With HSE06 hybrid DFT, we obtain for Ta substituting for Si in 4H-SiC (k configuration on the Si sublattice, M(q = +1) = 0 μ_B, M(q = 0) = 1 μ_B) (remark: such energies were too low in their lab check) a vertical luminescence energy for conduction-band electron capture, initial defect charge +1 of 0.29 eV, a vertical photoionization energy for electron emission from charge state 0 of 1.01 eV, an E_em for hole capture at q = 0 (vertical, if radiative) of 2.13 eV and a Franck-Condon photoionization energy for hole release from charge +1 of 2.85 eV. With HSE06 hybrid DFT, we obtain for Pd on Hf's site in monoclinic HfO2 (space group P21/c) (net spin 1 μB at charge -1 and 0 μB at charge -2, in a metastable form at charge -2) (remark: a lower electronic state was found; such energies were too low in their lab check) a vertical luminescence energy for conduction-band electron capture, initial defect charge -1 of 1.28 eV and a vertical photoionization energy for electron emission from charge state -2 of 3.45 eV. Calculations on Ge substituting for N in β-Si₃N₄ (N site, CN = 3 (Si), d_avg = 1.74 Å, M = 1 μB (q = 0), 0 μB (q = -1), metastable at q = 0) with r2SCAN meta-GGA (remark: one charge is never the lowest (negative U); it has rearranged away from the named sites; such energies were too low in their lab check) yield a vertical luminescence energy for conduction-band electron capture, initial defect charge 0 of 1.81 eV, a vertical photoionization energy for electron emission from charge state -1 of 4.11 eV, an E_em for hole capture at q = -1 (vertical, if radiative) of 0.88 eV and a Franck-Condon photoionization energy for hole release from charge 0 of 3.18 eV. Calculations on Os substituting for Al in corundum (Al₂O₃) (total magnetic moment 2 μB for q = +3 and 3 μB for q = +2) with DD-r²SCAN (remark: such values missed their lab check) yield a vertical luminescence energy for conduction-band electron capture, initial defect charge +3 of 8.21 eV and a Franck-Condon photoionization energy for hole release from charge +3 of 1.94 eV. With r2SCAN meta-GGA, we obtain for an interstitial Zr atom in Si (total magnetic moment 2 μB for q = +2 and 3 μB for q = +1) (remark: the spin is unsure; such energies were too low in their lab check) a vertical luminescence energy for conduction-band electron capture, initial defect charge +2 of 0.68 eV and a Franck-Condon photoionization energy for hole release from charge +2 of 0.10 eV. With DD-r²SCAN, we obtain for As on N's site next to a vacancy of Ga in wurtzite GaN (space group P63mc) (net spin 0 μB at charge -1 and 1 μB at charge -2) (remark: the same atoms are lower as another defect; a lower electronic state was found; one charge is never the lowest (negative U); such values missed their lab check) a vertical luminescence energy for conduction-band electron capture, initial defect charge -1 of 0.49 eV, a vertical photoionization energy for electron emission from charge state -2 of 1.69 eV, an E_em for hole capture at q = -2 (vertical, if radiative) of 2.00 eV and a Franck-Condon photoionization energy for hole release from charge -1 of 3.20 eV. Calculations on a pair made of Li substituting for Zn and an In monovacancy in InGaZnO₄ (indium gallium zinc oxide) (space group P2/m) (cation-ordered model, 6-fold O-coordinated In site, mean neighbour distance 2.19 Å, spin moment 3 μB at charge +1 and 2 μB at charge 0) with HISS (remark: the same atoms are lower as another defect; such values missed their lab check) yield a vertical luminescence energy for conduction-band electron capture, initial defect charge +1 of 1.60 eV and a Franck-Condon photoionization energy for hole release from charge +1 of 2.44 eV. With r2SCAN meta-GGA, we obtain for Te substituting for O in monoclinic ZrO₂ (space group P2₁/c) (O site, CN = 3 (Zr), d_avg = 2.09 Å, M = 0 μB (q = +2), 1 μB (q = +1), metastable at q = +1) (remark: it has rearranged away from the named sites; one charge is never the lowest (negative U); the host also self-traps holes; such energies were too low in their lab check) an E_em for hole capture at q = +1 (vertical, if radiative) of 1.16 eV and a Franck-Condon photoionization energy for hole release from charge +2 of 3.98 eV. With DD-r²SCAN, we obtain for As substituting for O in α-quartz SiO₂ (space group P3₂21) (total magnetic moment 1 μB for q = 0 and 0 μB for q = -1) (remark: a lower state was found; such values missed their lab check) a vertical luminescence energy for conduction-band electron capture, initial defect charge 0 of 2.64 eV, a vertical photoionization energy for electron emission from charge state -1 of 4.62 eV, an E_em for hole capture at q = -1 (vertical, if radiative) of 5.96 eV and a Franck-Condon photoionization energy for hole release from charge 0 of 7.94 eV. Calculations on W substituting for Ga in β-Ga₂O₃ (Ga site type: 6 × O at mean 2.00 Å, spin polarization 0 μB at q = +3 and 1 μB at q = +2) with HSE06 hybrid DFT (remark: the host also self-traps holes; such energies were too low in their lab check) yield an E_em for hole capture at q = +2 (vertical, if radiative) of 0.85 eV and a Franck-Condon photoionization energy for hole release from charge +3 of 3.09 eV.